Compound & Case & Theory & Remark & Result \\
\hline
amorphous SiO$_2$ with 4.1×10¹⁴ OH/cm² & reaction O-H* + CoCp2 → O-Co(C5H5)* + CpH (CoCp2 = bis(cyclopentadienyl)cobalt) at a full inhibitor layer of (dimethylamino)trimethylsilane (bound by SiMe3(NMe2) + H* → SiC3H9* + C2H7N; 2.8 per nm²), surface cell area 1.45 nm² & rev-vdW-DF2//r2SCAN+rVV10 & not checked against measurements; a spectator ligand has slipped on or left its metal; one patch of a glass that a learned potential made; the slab has a lower form & ΔE$_{rxn}$ (separated reactants → adsorbed products) 2.57 eV \\
InGaZnO$_4$ with an amorphous structure & O atom (bonded to 2 In and 1 Zn; to 3 In and 1 Zn without the defect; 2.75 Å from the defect) at an O vacancy holding one H (charge -1; as H on metal; the missing O was bonded to 1 In, 1 Ga and 2 Zn; nearest metals Ga at 2.0 Å, In at 2.1 Å, Zn at 2.3 Å, Zn at 2.4 Å and In at 3.6 Å) & DFT (r2SCAN) & such values missed their lab check; a learned potential made the glass; it may ionize in a larger cell; metals trap two of the electrons, and in HSE06 such forms are almost never as stable as charge +1; the sign means little, as η is near 1 & C_Q(¹⁷O) 1.95 MHz; quadrupole asymmetry parameter η 0.92 \\
Ru(cyclo-CCHCHCHCHCH)* → Ru* + cyclo-CCHCHCHCHCH* on Ru(10$\bar{1}$1) & - & rev-vdW-DF2 & - & length of the breaking Ru-C bond in the transition state 2.62 Å; magnitude of the imaginary vibrational wavenumber at the saddle point, slab kept rigid 92 cm⁻¹; transition-state net Bader charge of the adsorbate -0.62 e; ZPE correction to the forward barrier -0.07 eV \\